DFT results

Task: estimate the UppASD on a fit to orders in HSE06 result for infinite-layer CuCaO2 (couplings: orders-hse06, transition: Néel, kelvin: 300).
Answer: maximum magnon frequency ν_max (T = 300 K) 92.3 THz, linewidth of the highest spin-wave mode at room temperature 5.0 THz and T_N used for spin dynamics 931 K

Q: What does r²SCAN+rVV10 give for InTe2 (Cmce)?
A: The average volume per atom is 36.1 A^3/atom.

Q: What does r2SCAN give for ScOs2BC2 (P63/mmc) (along: 0 0 1)?
A: The σ_ideal (tension ∥ c) is 50.3 GPa and the ε at σ_max in tension is 28 %.

Task: estimate the r²SCAN+rVV10 result for Sb2SiSe5 (C2/m, monoclinic).
Answer: theoretical density 5.00 g cm⁻³, decomposition energy ΔEd (compound minus competing phases) 28 meV/atom and cohesive energy Ec 3.33 eV per atom

Task: estimate the the learned potential PET-MAD, at its own relaxed structure and not DFT's result for Ca2La2O5 (C2/m).
Answer: MLIP-relaxed volume 15.53 A^3/atom, E_f (MLIP energies, MLIP-relaxed geometries) -3.428 eV per atom and energy relative to competing phases from a machine-learning potential at its own optimized geometries 51 meV/atom

Task: estimate the r2SCAN result for the (110) face of TlLiGe7 (P-43m, cubic).
Answer: E_surf 0.67 J m-2

Task: estimate the r²SCAN+rVV10 result for Co3MnV2 (P-3m1, trigonal).
Answer: total magnetic moment per atom 1.30 μB per atom

Q: What does r²SCAN+U give for Co2Na4K2O5 (P42/mnm, tetragonal)?
A: The theoretical density is 3.00 g cm⁻³ and the decomposition energy ΔEd (compound minus competing phases) is -12 meV/atom.

Q: What does r2SCAN give for Fe2Zn3Ba4Si3O16 (P1, triclinic)?
A: The calculated band gap Eg is 2.30 eV.

Task: estimate the r2SCAN result for Ca2Ga(CN2)2N (P3).
Answer: average volume per atom 13.9 A^3/atom

Task: estimate the r2SCAN result for MgSc4Si2 (P4/mmm, tetragonal).
Answer: total magnetic moment per atom 0.00 μB per atom

Q: What does r2SCAN give for K2NiF4-type calcium orthogermanate (I4/mmm, tetragonal)?
A: The K0 is 155 GPa.

Q: What does r2SCAN give for Os2Sr2O7 (Fd-3m, cubic)?
A: The theoretical density is 7.73 g cm⁻³, the decomposition energy ΔEd (compound minus competing phases) is 57 meV/atom and the cohesive energy Ec is 5.54 eV per atom.

Q: What does r²SCAN+rVV10 give for YZr2Te3 (P63/mmc)?
A: The calculated band gap Eg is 0.00 eV.

Q: What does G₀W₀@r²SCAN give for KLiMgTe2 (I-4m2)?
A: The calculated Eg,dir − Eg (G0W0, no excitonic effects) is 0.17 eV.

Task: estimate the optB86b-vdW result for AlScZnMgS5 (P3m1, trigonal).
Answer: theoretical density 2.95 g cm⁻³ and decomposition energy ΔEd (compound minus competing phases) 81 meV/atom

Q: What does derived from the RPA on a second structure type (on r²SCAN's orbitals) give for NaSrSb (F-43m) (type: ZrBeSi)?
A: The absolute energy difference with respect to the ZrBeSi-type polymorph in the random-phase approximation is 14 meV/atom.

Task: estimate the r²SCAN+U result for Fe3NiO5F (P21, monoclinic).
Answer: total magnetic moment per atom 0.00 μB per atom

Task: estimate the r2SCAN result for the (10-14) face of VTiN2 (R-3m, rhombohedral).
Answer: E_surf 1.52 J m-2

Q: What does r²SCAN+rVV10 give for BiSbSe4 (Cm)?
A: The average volume per atom is 27.7 A^3/atom.

Task: estimate the HSE06 result for IrSrAs (I41md, tetragonal).
Answer: calculated band gap Eg 0.00 eV

Q: What does diffusion Monte Carlo on cohesion (with LDA's fixed nodes, against r²SCAN) give for NaLi2B3C3 (Pnma)?
A: The cohesive energy correction ΔE_coh from diffusion quantum Monte Carlo is -0.07 eV per atom.

Task: estimate the r2SCAN result for PbHfF8 (I-4m2).
Answer: G 38 GPa and E 99 GPa

Q: What does r2SCAN give for BaIr2O5 (R-3m)?
A: The maximum on-site magnetic moment is 0.54 μB and the μ0M is 0.00 T.

Task: estimate the HSEsol result for Be4Ge5Sb6Se (F-43m, cubic).
Answer: average volume per atom 23.4 A^3/atom

Q: What does r2SCAN give for Re4ZrB5 (Cmcm, orthorhombic)?
A: The average volume per atom is 10.5 A^3/atom.

Q: What does r2SCAN give for CoSr4N3 (P-6m2, hexagonal)?
A: The enthalpy of formation is -0.46 eV per atom.

Task: estimate the r2SCAN result for FeBaTe3 (P-1, triclinic).
Answer: theoretical density 5.30 g cm⁻³, decomposition energy ΔEd (compound minus competing phases) 103 meV/atom and cohesive energy Ec 3.51 eV per atom

Task: estimate the r²SCAN+rVV10 result for Bi2AlNd (Cmcm, orthorhombic) (remark: 4f moments left out).
Answer: total magnetic moment per atom 0.00 μB per atom

Task: estimate the r²SCAN+rVV10 result for Sn2Ag3Te5 (R-3m, rhombohedral).
Answer: enthalpy of formation -0.15 eV per atom

Q: What does r²SCAN0 give for beryllium fluoride (P42/m, tetragonal)?
A: The enthalpy of formation is -3.59 eV per atom.
In the lab, BeF2 (quartz type, P3121) shows a formation enthalpy of -1026.8 kJ/mol (298 K).

Task: estimate the r2SCAN result for the (111) surface of InTi2Se4 (Fd-3m).
Answer: workfunction 4.13 eV